Simulation summary

SrRhGeSi2 (I4mm) by r2SCAN+SOC → density of states within about 0.2 eV of the Fermi level 0.363 states/eV per atom
CsK2In2I5 (C2/m, no. 12) by DFT-PBEsol → longitudinal speed of sound in a polycrystal 2.280 km/s, transverse speed of sound in a polycrystal 1.182 km/s, elastic Debye temperature 111.6 K
TiNbC2 (Pmm2, no. 25) by r2SCAN+rVV10 → energy of formation -0.26 eV/atom
V3Cr4W5 (Imm2, no. 44) by DFT (r2SCAN) → volume 13.8 Å³/atom
MnPtO4 (I41md) by hybrid DFT (HSE06) (remark: not the ground state; doubtful: it includes the strain energy of another functional's geometry) → energy of formation -1.06 eV/atom
Pb4SeTe3 (P4/mmm, no. 123) by mTASK → calculated smallest direct gap 1.305 eV
CeAu2In (Fm-3m, no. 225) by TASK → calculated band gap 0.00 eV
BeSe (P4/nmm), +1% uniaxial strain along [100] by PET-OMAD-S+D3(BJ) (machine-learned potential) → volume 17.0 Å³/atom
RuPb2 (I4/mcm, no. 140), at 1.5 GPa by hybrid DFT (HSE06) (remark: without LO-TO splitting) → top optical phonon 194 cm-1
Cd2Hg2ZnSe5 (Cm, no. 8), +1.5% biaxial strain in the (001) plane, other dimensions held by DFT (r2SCAN) (remark: without LO-TO splitting) → top optical phonon 196 cm-1
Sc2TiGa (P4/mmm, no. 123) by DFT-PBEsol → lowest optical phonon at the zone centre (negative if imaginary) 149.6 cm⁻¹
CoNi4 (Immm, no. 71) by MEAM (force field) → lowest optical phonon at the zone centre (negative if imaginary) 137.6 cm⁻¹
Zr3Pt4As4 (I-42m, no. 121) by DFT-PBEsol → mean electron mass 0.13 m_e
caesium hexachloroniobate(V) (CsNbCl6) (R-3m, no. 166) by SCAN+rVV10 → energy of formation -1.79 eV/atom
LiScRhP (F-43m, no. 216) by DFT-PBEsol → energy of formation -0.91 eV/atom
GeSi3O8 (P-4, no. 81) by hybrid DFT (HSE06) → lattice constant a 5.001 Å, lattice constant c 7.426 Å, density 2.547 g/cm³, mean distance to the nearest neighbour 1.624 Å